DFT results

When tetragonal (P42/nmc) ZrO2 with Pb on 6.25% of the cation sites and compensating vacancies on 3.12% of the O sites (stress-free, one quasi-random Zr30Pb2O62 cell) is calculated with r²SCAN+rVV10, the mass density is 6.317 g/cm^3 and the effective polar-mode frequency is 241 1/cm. We ran r²SCAN+rVV10 on ZrO2 in the tetragonal P42/nmc phase (clamped to the polar phase's (111) plane at 0% biaxial strain, in its own lowest orientation) and found that its mass density is 6.081 g/cm^3 and its effective polar-mode frequency is 209 1/cm. We ran r²SCAN+rVV10 on tetragonal P42/nmc HfO2 with Be substituting 3.12% of the cation sites and charge-compensating vacancies on 1.56% of the O sites (clamped to the polar phase's (111) plane at 0% biaxial strain, in its own lowest orientation, one quasi-random Hf31BeO63 cell) (remark: the tetragonal cell is distorted, and is tetragonal only on average) and found that its mass density is 10.260 g/cm^3 and its effective polar-mode frequency is 206 1/cm. When monoclinic P21/c HfO2 with 3.12% anion-site N doping and 1.56% of O sites vacant for charge compensation (clamped to the polar phase's (111) plane at 0% biaxial strain, in its own lowest orientation, Hf32O61N2 cell) is calculated with r²SCAN+rVV10 (remark: the monoclinic phase is strongly distorted), the mass density is 9.975 g/cm^3 and the effective polar-mode frequency is 282 1/cm. We ran PBEsol on Si lattice sites left vacant at random in pentatitanium trisilicide in P63/mcm (6.2 per 100 lattice sites, or 17% of the Si sites) and found that its ρ is 4.38 g/cm^3 and its ΔV/V_0 vs. the defect-free crystal with equal site count (uncertainty ≥ 0.5 percentage points) is -2.7 %. When wurtzite AlN with Mg on 16.7% of the cation sites and Zr on 16.7% of the cation sites ((0001) film at +3% biaxial strain, one quasi-random Al32Mg8Zr8N48 cell) is calculated with r²SCAN+rVV10, the mass density is 3.626 g/cm^3, the effective polar phonon frequency perpendicular to c is 570 1/cm and the effective polar phonon frequency along c is 436 1/cm. We ran r²SCAN+rVV10 on tetragonal (P42/nmc) ZrO2 doped with 6.25 at.% Ge (cation basis) (clamped to the polar phase's (111) plane at +3% biaxial strain, in its own lowest orientation, one quasi-random Zr30Ge2O64 cell) (remark: the tetragonal cell is distorted, and is tetragonal only on average) and found that its mass density is 5.873 g/cm^3 and its effective polar-mode frequency is 244 1/cm. We ran r²SCAN+rVV10 on the monoclinic polymorph of Hf0.5Zr0.5O2 (space group P21/c) (clamped to the polar phase's (001) plane at +3% biaxial strain, in its own lowest orientation, one quasi-random Hf16Zr16O64 cell) and found that its mass density is 7.860 g/cm^3 and its effective polar-mode frequency is 340 1/cm. When randomly distributed C_Si substitutional defects in nickel disilicide in Fm-3m (2.9 per 100 lattice sites, or 4% of the Si sites) is calculated with PBEsol, the ρ is 4.89 g/cm^3 and the ΔV/V_0 vs. the defect-free crystal with equal site count (uncertainty ≥ 0.5 percentage points) is -1.7 %. When Gd,Sc-codoped polar orthorhombic (Pca2_1) ZrO2 with Gd on 6.25% and Sc on 6.25% of the cation sites and compensating vacancies on 3.12% of the O sites (stress-free, one quasi-random Zr28Gd2Sc2O62 cell) is calculated with r²SCAN+rVV10 (remark: a more distorted form of the stress-free polar phase is lower), the mass density is 5.978 g/cm^3 and the effective polar-mode frequency is 287 1/cm. We ran r²SCAN+rVV10 on Sc-doped polar orthorhombic (Pca2_1) HfO2 with Sc on 6.25% of cation sites, compensating vacancies on 1.56% and uncompensated vacancies on 1.56% of the O sites (stress-free, one quasi-random Hf30Sc2O62 cell) and found that its mass density is 10.112 g/cm^3 and its effective polar-mode frequency is 313 1/cm. We ran r²SCAN+rVV10 on B-substituted m-phase Hf0.5Zr0.5O2 (P21/c) with a B cation fraction of 6.25% and a compensating O-vacancy fraction of 1.56% (stress-free, one quasi-random Hf15Zr15B2O63 cell) and found that its mass density is 7.602 g/cm^3 and its effective polar-mode frequency is 356 1/cm.